crystal	symmetry	method	E_form [eV atom⁻¹]
lutetium copper oxide (LuCuO2)	P6_3/mmc, No. 194	BEEF-vdW	-2.4
lanthanum platinum silicide (LaPt4Si)	Cmmm, No. 65	vdW-DF-cx	-0.9